Computed values

Q: What does rev-vdW-DF2 give for the elementary step Al(N(CH₃)₂)2* + RuCl₄* → Al(N(CH₃)₂)2Cl* + RuCl₃* on RuAl(110) with mixed Al/Ru termination (remark: this method missed its lab check)?
A: The reaction barrier referenced to the separately adsorbed reactants is 0.40 eV.

Task: estimate the LAK ΔSCF on r²SCAN geometries result for a Zn atom (neighbours O at 1.92, 1.96 and 1.99 Å; H at 1.61 Å; nearest metal Zn at 2.84 Å; 1.61 Å from the defect) at an O vacancy holding two H (charge 0; as two H on metals; the missing O was bonded to 4 Zn; nearest metals Zn at 1.6 Å, Zn at 2.1 Å, Zn at 2.1 Å, Zn at 2.7 Å and Zn at 3.5 Å) in amorphous GaZnO_x (Ga/Zn = 1/5) (remark: not checked against measurements; a learned potential made the glass; includes a lasting rearrangement of the glass).
Answer: Zn 2p XPS binding energy shift vs. the mean over Zn atoms in the defect-free film -0.01 eV

Q: What does ωB97M-V/SMD//B3LYP-D4 with 12 explicit outer waters give for the acid dissociation [Cu(C₃H₄N₂)₂(H₂O)₄]²⁺ ⇌ [Cu(C₃H₄N₂)₂(OH)(H₂O)₂]⁺ + H₂O + H⁺ in water (ligand, in any protonation state: pyrazole) (remark: this method missed its lab check; the method's mean absolute error on like measurements is 1.6 log units)?
A: The pKa value at 25 °C is 7.4 and the standard molar Gibbs energy of reaction at 25 °C is 42.4 kJ/mol.

Task: estimate the DFT-r2SCAN result for ZnTe (F-43m) (shear plane (111), shear direction [11-2], remaining stresses zero).
Answer: lowest phonon frequency at 52.5% shear strain (small-supercell wavevectors, translational modes excluded, negative if imaginary) 0.85 THz

Q: What does DFT-HSE06 give for the Sc–vacancy complex (ScHf–VO) in HfZrO₄ (Pc) (polar orthorhombic phase, Hf and Zr in alternate (001) planes, charge 0, spin 1/2, on the O site with 2 Hf and 1 Zr at a mean 2.11 Å, about C1 symmetry, nucleus: Sc with 6 O at 2.11 to 2.29 Å, part of the defect, 3.91 Å from the atom with the most spin) (remark: transition-metal guests' couplings missed their lab check)?
A: The smallest-magnitude principal value of the ⁴⁵Sc hyperfine tensor is 76.7 MHz, the middle-magnitude principal ⁴⁵Sc HFCC is 80.8 MHz, the largest-magnitude principal ⁴⁵Sc HFCC is 116 MHz and the ⁴⁵Sc contact hyperfine coupling due to core spin polarization is -11.7 MHz.

Q: What does HSE06 at r²SCAN's lattice give for the Si–Zr complex (SiAl–ZrAl) in corundum (Al₂O₃) (charge 0, C3 symmetry, atom: the defect's Si, with 3 O as neighbours)?
A: The highest single-atom vibrational wavenumber with all other atoms frozen is 542 cm⁻¹.

Q: What does r²SCAN+rVV10 give for Pt(MeCp)Me3 adsorbed on GaN(0001), with NH2 on three in four of the top Ga atoms and NH3 on the rest (undissociated, 0.95 molecules/nm²) (remark: not checked against measurements; the slab has an unscreened polarization field)?
A: The adsorption energy E_ads (negative = exothermic) is -0.63 eV.

Task: estimate the r²SCAN+rVV10//rev-vdW-DF2 result for the reaction CHNH2* → NH2* + CH* on Al/Cu-terminated η2-CuAl(001) (axes b < c < a) (remark: not checked against measurements).
Answer: reaction energy with each species adsorbed separately -0.93 eV

Q: What does r²SCAN+rVV10 give for the RuCp2/Re(0001) adsorption system with no coadsorbates (undissociated, 0.95 molecules/nm²) (remark: this method missed its lab check; partly dissociated, with a bond stretched by over 18%; at best metastable, as a reacted form is lower in r2SCAN+rVV10)?
A: The adsorption energy E_ads (negative = exothermic) is -2.64 eV.

Task: estimate the one-shot HSE06 on r²SCAN+rVV10 orbitals and geometries result for a free-standing HfO₂ slab (parent phase: polar orthorhombic Pca21, orientation: (011), cation layers: 8) (c as the polar axis, uptake of 1 H₂O per surface plus transfer of 1 H⁺ from the positive to the negative surface, cell area 37 Å²) (remark: not checked against measurements; the bare film is only metastable; sensitive to the arrangement of H).
Answer: Δ(E_vac − E_VBM) relative to the bare film (bulk VBM, mean of the two faces) 0.96 eV

Task: estimate the optB86b-vdW on r²SCAN geometries result for Ti-site Pt (PtTi) in Ti₂AlN (P6₃/mmc) (remark: not checked against measurements).
Answer: Pt impurity formation energy, referenced to bulk Pt and bulk Ti 1.96 eV

Task: estimate the r²SCAN+rVV10 result for polar orthorhombic HfO₂ (Pca2₁) with N on 3.12% of anion sites, charge-compensated by vacancies on 1.56% of O sites ((001) film, biaxial misfit strain -2%, Hf₃₂O₆₁N₂ computational cell, one domain, axis 1 longest, P defined relative to fluorite and pointing along axis 3) (remark: not checked against measurements).
Answer: C44 96 GPa, C55 105 GPa and C66 148 GPa

Q: What does transition-state theory on rev-vdW-DF2//r²SCAN+rVV10 give for the reaction P(SiH3)3(g) → P(SiH3)2* + SiH3* (dissociative adsorption; P(SiH3)2 goes to the Si adatom and SiH3 to the Si rest atom) at an adatom and the nearest rest atom (bare Si and bare Si) on clean Si(111)-2×2 with adatoms (1.54 nm² cell) (remark: r2SCAN+rVV10 missed its lab check on barriers; a spin crossing wasn't calculated; the surface has already gained unpaired spins)?
A: The log10(k/s⁻¹) from the adsorbed state at 400 °C is 10.9, the log10(k/s⁻¹) from the adsorbed state at 600 °C is 11.1, the log10(k/s⁻¹) from the adsorbed state at 800 °C is 11.3 and the log10(k/s⁻¹) from the adsorbed state at 1000 °C is 11.4.

Q: What does RPBE give for Th diffusion along the coherent interface of Ir(111) with Ru(0001) (matched at 1:1 surface cells, rotated by 0°, Ru strained by 0.5% and 0.5%) (remark: the same calculation in r2SCAN missed its lab check; an idealized interface)?
A: The migration energy of the Th–vacancy pair on Ir sites along [-101] is 2.43 eV and the migration energy of the Th–vacancy pair on Ir sites along [1-21] is 2.43 eV.

Task: estimate the LAK on r²SCAN geometries result for an O atom (bonded to 2 In and 2 Zn; 3.87 Å from the defect) at interstitial H (charge -1; as H on metal; nearest metals Ga at 1.7 Å, In at 1.9 Å, Ga at 2.8 Å, Ga at 3.0 Å and Ga at 3.0 Å) in a-InGaZnO (In:Ga:Zn = 2:3:1) (remark: such values missed their lab check; a learned potential made the glass; usually not the lowest form at this charge).
Answer: ¹⁷O QCC (C_Q) -2.78 MHz

Q: What does rev-vdW-DF2 give for the reaction ScCp3(g) + 1/2 Si3H8(g) → ScSi(s) + 1/2 cyclo[CH(SiH3)CHCHCHCH](g) + 5/2 CpH(g) (remark: this method missed its lab check, putting depositions too far uphill)?
A: The electronic energy change of the reaction, ΔE is 1.29 eV, the ΔrG at 200 °C, pi = 1 bar for every gas is 0.25 eV, the ΔrG at 300 °C, pi = 1 bar for every gas is 0.03 eV and the ΔrG at 400 °C, pi = 1 bar for every gas is -0.19 eV.